## low-cristobalite SiO2(101) (single-silanol coverage: 4.9 nm⁻²), band of the Si-O stretch of OH bonded to Si (mixed with the bend of OH bonded to Si; motion of the slab's own bonds; 6 modes per cell) at the reacting site before the step O-H* + HfCp(NMe2)3 → O-Hf(C5H5)(NMe2)2* + HNMe2, cell area 1.6 nm²
DFT (PBEsol) results
remark: not checked against measurements
integrated IR absorption intensity per cell, polarised along the surface normal: 400 km/mol